| Formula | System | Theory | Remark | Nuclear quadrupole coupling constant C_Q of ¹⁷O [MHz] | Quadrupolar asymmetry parameter ηQ |
|---|---|---|---|---|---|
| amorphous-phase InGaZnO₄ | O atom (bonded to 1 In, 1 Ga and 1 Zn; 2.97 Å from the defect) at an O vacancy holding one H (charge -1; as H on metal; the missing O was bonded to 2 Ga and 2 Zn; nearest metals Zn at 2.0 Å, Ga at 2.0 Å, Zn at 2.0 Å, Ga at 2.4 Å and Zn at 3.3 Å) | r²SCAN | such values missed their lab check; a learned potential made the glass; metals trap two of the electrons, and in HSE06 such forms are almost never as stable as charge +1 | 4.87 | 0.39 |